DFT results

ordered Ga0.375Al0.625P0.125As0.875 (space group Pm, #6) by DFT-r2SCAN -> ⟨d_NN⟩ (Ga site, 4-fold coordination) 2.448 Å
Al2Ga4SbPAs4 (space group Cm) by DFT-HSE06 -> ⟨d_NN⟩ (Ga site, 4-fold coordination) 2.480 Å